| Crystal | Method | Remark | Energy relative to the free gas, dissociated and chemisorbed [eV] |
|---|---|---|---|
| one HCl molecule on free-standing graphene with a six-atom hole (one ring) | RPBE-D3(0) on r2SCAN+rVV10 geometries | r2SCAN+rVV10 missed its lab check on the few such cases measured; one such state, which may not be the lowest | -4.61 |